DFT results

GGA-PBEsol predicts that the band of the Ru-O stretch of O bonded to Hf and three Ru (3 modes per cell) at the reacting site after the step Hf(NMe2)4 → Hf(NMe2)3* + NMe2* on Ru(0001) with a (2×2) O adlayer at quarter-monolayer coverage in hcp hollows (1.0 nm² cell) (remark: the product may have lower forms) has a mean length of the bonds involved in the stretch of 2.082 Å.

GGA-PBEsol predicts that the band of the antisymmetric C-H stretch of CH3 bonded to Si (6 modes per cell) at the reacting site before the step O-SiMe3* + AlMe2(OiPr) → O-AlMe(OiPr)* + SiMe4 (earlier: SiMe3(NMe2) binds at O-H and loses NMe2 as HNMe2) on α-cristobalite SiO2(101) surface with 4.9 single silanol groups per nm² (1.6 nm² cell) has a mean length of the bonds involved in the stretch of 1.104 Å.

r2SCAN+rVV10 gives the band of the symmetric N-H stretch of hydrogen-bonded NH2 bonded to Hf and Si (one mode per cell) at the reacting site after the step N-HfCl3* + N2H4 → N-HfCl2(NHNH2)* + HCl (earlier: HfCl4 binds at N-H and loses Cl as HCl) on β-Si3N4(0001) covered with NH2 (6.0 nm⁻²) and NH (6.0 nm⁻²) (1.5 nm² cell) (remark: the product may have lower forms) a mean length of the bonds involved in the stretch of 1.023 Å, a Cartesian harmonic force constant k coupling the two atoms along their bond of 37.3 eV/Å² and a length of the H···N hydrogen bond of 2.06 Å.

r2SCAN+rVV10 gives the band of the symmetric Si-H stretch of SiH3 bonded to Si (one mode per cell) at the reacting site after the step Si2H6(g) → SiH3* + SiH3* (at two bonded surface atoms (bare Si and bare Ge)) on Si(110) with adsorbed H covering the rest of the surface (1.3 nm² cell) (remark: the product may have lower forms) a mean length of the bonds involved in the stretch of 1.487 Å and a Cartesian harmonic force constant k coupling the two atoms along their bond of 16.4 eV/Å².

rev-vdW-DF2 predicts that the band of the antisymmetric Mo-O stretch of O bonded to Hf and Mo (the higher in wavenumber of 2 such; 2 modes per cell) at the reacting site after the step O-H* + O-MoO2Cl* → (O)2MoO2* + HCl (earlier: MoO2Cl2 binds at O-H and loses Cl as HCl) on hydroxylated m-HfO2(-111) with 2.3 terminal and 2.3 bridging OH groups per nm² (1.3 nm² cell) (remark: other bonds also changed, which the equation doesn't show; the product may have lower forms) has a mean length of the bonds involved in the stretch of 1.836 Å.

GGA-PBEsol gives the band of the O-H stretch of hydrogen-bonded OH bonded to two Al (2 modes per cell) at the reacting site before the step O-H* + HfBr4 → O-HfBr3* + HBr on hydroxylated α-Al2O3(0001) surface with 15.3 bridging OH groups per nm² (1.4 nm² cell) a mean length of the bonds involved in the stretch of 0.989 Å.

GGA-PBEsol predicts that the band of the antisymmetric C-H stretch of CH3 bonded to three Mo (the lower in wavenumber of 2 such; one mode per cell) at the reacting site after the step NMe2* → NMe* + CH3* (earlier: NMe2 is adsorbed alone) on clean (110) surface of molybdenum (1.1 nm² cell) (remark: the product may have lower forms) has a mean length of the bonds involved in the stretch of 1.137 Å.

r2SCAN+rVV10 gives the band of the O-H stretch of hydrogen-bonded OH bonded to Ga and In (one mode per cell) at the reacting site after the step O-H* + O-SiH2(NEt2)* → (O)2SiH2* + HNEt2 (earlier: SiH2(NEt2)2 binds at O-H and loses NEt2 as HNEt2) on amorphous InGaZnO4 with a surface OH density of 6.9 nm⁻² (1.2 nm² cell) (remark: one small patch, and a learned potential made the glass; the product may have lower forms) a mean length of the bonds involved in the stretch of 0.985 Å, a Cartesian harmonic force constant k coupling the two atoms along their bond of 38.9 eV/Å² and a length of the H···O hydrogen bond of 1.78 Å.

rev-vdW-DF2 predicts that the band of the P-Si stretch of Si bonded to three C and P (one mode per cell) at the reacting site after the step SiMe3(NMe2) → SiMe3* + NMe2* on pristine InP(110) (1.5 nm² cell) (remark: the product may have lower forms) has a mean length of the bonds involved in the stretch of 2.287 Å.

r2SCAN+rVV10 predicts that the band of the antisymmetric N-C stretch of CH3 bonded to N (mixed with the rock of CH3 bonded to N; the lower in wavenumber of 2 such; 3 modes per cell) at the reacting site after the step Hf(NMe2)4 → Hf(NMe2)3* + NMe2* on pristine GaN(10-10) (1.0 nm² cell) (remark: the product may have lower forms) has a mean length of the bonds involved in the stretch of 1.471 Å, a Cartesian harmonic force constant k coupling the two atoms along their bond of 18.0 eV/Å² and a band composition (share of the assigned motion) of 50 %.

r2SCAN+rVV10 predicts that the band of the symmetric W-C stretch of C bonded to Mo, O and three W (mixed with the skeletal bend at C bonded to Mo, O and three W; the lower in wavenumber of 2 such; one mode per cell) at the reacting site after the step Mo(CO)6 → Mo(CO)5* + CO* on clean (110) surface of tungsten (1.1 nm² cell) (remark: the product may have lower forms) has a mean length of the bonds involved in the stretch of 2.208 Å, a Cartesian harmonic force constant k coupling the two atoms along their bond of 6.9 eV/Å² and a band composition (share of the assigned motion) of 34 %.